Simulation summary

DFT-r2SCAN gives a neutral vacancy on the indium sublattice (V_{In}) (next to 1 In and 3 S) in a sheet of ordered InSe0.5S0.5 (supercell of 36 atoms) a total spin moment ms of the cell of 1 μB and a largest single-site spin moment (m_max) of 0.120 μB. mBJ predicts that Ge substituting for Al (site 1 of 2) in Al4TaNb3O16 (Immm) (1 in 4) has a total spin moment ms of the cell of 1 μB and a largest single-site spin moment (m_max) of 0.455 μB. revPBE gives substitutional manganese on the lithium site (Mn_{Li}) in Na2LiF3 (P-3m1, No. 164) (on 1 of 4 sublattice sites) (remark: doubtful: the moment doesn't fit the electron count, so bands are partly filled on this k-mesh) a total spin moment ms of the cell of 4.375 μB and a largest single-site spin moment (m_max) of 4.062 μB. DFT-PBEsol gives a neutral vacancy on the chlorine sublattice (V_{Cl}) (next to 4 Li and 2 Na) in ordered Na0.5Li0.5Cl (P4/mmm, No. 123) (supercell of 32 atoms) a total spin moment ms of the cell of 1 μB and a largest single-site spin moment (m_max) of 0.021 μB. HSEsol predicts that substitutional lead on the indium site (Pb_{In}) (site 1 of 4) in ordered In0.625Al0.375P0.875As0.125 (Cm, No. 8) (doped with 20% lead) (remark: doubtful) has a total spin moment ms of the cell of 0.111 μB and a largest single-site spin moment (m_max) of 0.015 μB. DFT (LDA) predicts that N substituting for O in Li2PdO2 (Immm) (6.25% N) has a total spin moment ms of the cell of 1 μB and a largest single-site spin moment (m_max) of 0.327 μB. DFT-PBEsol predicts that substitutional silicon on the arsenic site (Si_{As}) (site 1 of 2) in ordered Ga0.5Al0.5As0.75Sb0.25 (C2, No. 5) (on 1 of 12 sublattice sites) (remark: doubtful) has a total spin moment ms of the cell of 0.100 μB and a largest single-site spin moment (m_max) of 0.013 μB. DFT-PBEsol predicts that substitutional oxygen on the nitrogen site (O_{N}) (next to 4 Sc) in InSc2N3 (P3m1, No. 156) (doped with 16.7% oxygen) (remark: doubtful: the moment doesn't fit the electron count, so bands are partly filled on this k-mesh) has a total spin moment ms of the cell of 0.766 μB and a largest single-site spin moment (m_max) of 0.231 μB. PBEsol+U predicts that a neutral native oxygen interstitial (O_{i}) in chromium sesquioxide (R-3c, No. 167) (supercell of 40 atoms) has a total spin moment ms of the cell of 0.001 μB and a largest single-site spin moment (m_max) of 2.854 μB. r2SCAN+rVV10 gives Sb substituting for Te (site 4 of 4) in Cd3HgTe4 (R3m) (1 in 16) (remark: doubtful) a total spin moment ms of the cell of 0.498 μB and a largest single-site spin moment (m_max) of 0.077 μB. DFT-PBE predicts that substitutional mercury on the gallium site (Hg_{Ga}) in ordered Ga0.5Al1.5O3 (R3, No. 146) (on 1 of 4 sublattice sites) has a total spin moment ms of the cell of 0.999 μB and a largest single-site spin moment (m_max) of 0.177 μB. DFT-PBEsol predicts that a neutral Ge vacancy (site 2 of 2) in Ge5SiN8 (I-4) (28-atom cell) has a total spin moment ms of the cell of 4.001 μB and a largest single-site spin moment (m_max) of 0.478 μB. PBE+D3 gives Sn substituting for As (site 1 of 3) in In2Ga2PAs3 (R3m) (1 in 12) (remark: doubtful: the moment doesn't fit the electron count, so bands are partly filled on this k-mesh) a total spin moment ms of the cell of 0.614 μB and a largest single-site spin moment (m_max) of 0.088 μB. DFT-PBE gives substitutional cadmium on the aluminum site (Cd_{Al}) in ordered Sc0.5Al0.5N (P3m1, No. 156) (doped with 11.1% cadmium) a total spin moment ms of the cell of 0.999 μB and a largest single-site spin moment (m_max) of 0.184 μB. optB88-vdW predicts that substitutional tin on the antimony site (Sn_{Sb}) (site 1 of 2) in ordered Ga0.2Al0.8As0.6Sb0.4 (Cm, No. 8) (on 1 of 6 sublattice sites) (remark: doubtful) has a total spin moment ms of the cell of 0.479 μB and a largest single-site spin moment (m_max) of 0.103 μB. r2SCAN+D3(BJ) gives a neutral vacancy on the strontium sublattice (V_{Sr}) (6-fold site) in α-Sr3P2O8 (supercell of 52 atoms) a total spin moment ms of the cell of 2 μB and a largest single-site spin moment (m_max) of 0.124 μB.